Calculated properties

| compound | symmetry | method | magnetic moment [μB per atom] |
|---|---|---|---|
| ReRh | #57 | DFT-r2SCAN | 0.00 |